DFT results

Formula & Space group & Case & Method & Computed band-gap energy [eV] & lab value \\
\hline
hafnium zirconate (HfZrO$_4$) & P$\bar{4}$m2, no. 115 & under an applied pressure of 5 GPa & DFT-HSE06 & 5.68 & - \\
Zr$_2$P$_2$TeSe & Imm2, no. 44 & - & DFT (LDA) & 0.00 & - \\
KNaSrSn & F$\bar{4}$3m, no. 216 & - & DFT-HSE06 & 1.26 & - \\
platinous sulfide (PtS) & P4$_2$/mmc, no. 131 & -1.5% axial strain along [100] at fixed cross-section & GFN1-xTB (tight binding) & 0.00 & unstrained PtS (P42/mmc): optical gap = 0.8 eV (300 K, direct) \\
NbW$_4$Mo & C2/m, no. 12 & +3% axial strain along [010] at fixed cross-section & DFT-PBEsol & 0.00 & - \\
ZrVC & Cmmm & on the lattice of TiVC & DFT-PBEsol & 0.00 & - \\
Rb$_2$KInIBr$_3$ & Pm, no. 6 & - & mTASK & 5.35 & - \\
SbS$_2$ & P2$_1$, no. 4 & - & r2SCAN+D3(BJ) & 1.29 & - \\